Computed values

With LAK, we obtain for ordered Hf₀.₅Ti₀.₅N [No. 164] an average DOS within approximately ±0.4 eV of the Fermi level of 0.352 states/eV per atom.
Calculations on Ge incorporated on the Si sublattice (GeSi) in ZrCuSiAs [No. 129] (with 12.5% germanium and +2% equibiaxial strain parallel to (001) in the ordered crystal's frame) with r²SCAN yield an average DOS within approximately ±0.4 eV of the Fermi level of 0.160 states/eV per atom.
Calculations on O incorporated on the N sublattice (ON) (site 1 of 3) in Hf₃CN₂ [No. 10] (x_O = 25%) with optB88-vdW yield an average DOS within approximately ±0.4 eV of the Fermi level of 0.280 states/eV per atom.
With GGA-PBE, we obtain for Ta₂WSi₆ [No. 21] an average DOS within approximately ±0.4 eV of the Fermi level of 0.280 states/eV per atom.
Calculations on WTi₄C₅ [No. 166] with PW91 yield an average DOS within approximately ±0.4 eV of the Fermi level of 0.252 states/eV per atom.
Calculations on a 2D sheet of NbSTe with GGA-PBE (remark: doubtful: the average over energy may be far from the value at the Fermi level itself, and can even change the other way) yield an average DOS within approximately ±0.4 eV of the Fermi level of 0.765 states/eV per atom.
With BLYP, we obtain for the (11-20) surface of alpha-Zr [P63/mmc] (6.4 Å film) (remark: doubtful: the cells may differ in a second way, such as a distortion that only some of them made, so their differences needn't come from the stated change) an average DOS within approximately ±0.4 eV of the Fermi level of 1.458 states/eV per atom.
With rSCAN, we obtain for NbMo₃Se₈ [No. 25] an average DOS within approximately ±0.4 eV of the Fermi level of 0.259 states/eV per atom.
Calculations on Sb incorporated on the Si sublattice (SbSi) (site 1 of 5) in GeSi₅C₅Sn [No. 156] (substituted fraction x = 1/15) with GFN1-xTB (tight binding) yield an average DOS within approximately ±0.4 eV of the Fermi level of 0.105 states/eV per atom.
With r2SCAN+D3(BJ), we obtain for ordered Al₀.₅Ga₁.₅CO [No. 6] an average DOS within approximately ±0.4 eV of the Fermi level of 0.094 states/eV per atom.
Calculations on a neutral Zr-site vacancy (VZr) in A15 Zr₃Sn (supercell of 32 atoms) with GGA-PBE yield an average DOS within approximately ±0.4 eV of the Fermi level of 1.198 states/eV per atom.
Calculations on Cu₃SSe₂ [No. 63] with r²SCAN yield an average DOS within approximately ±0.4 eV of the Fermi level of 0.358 states/eV per atom.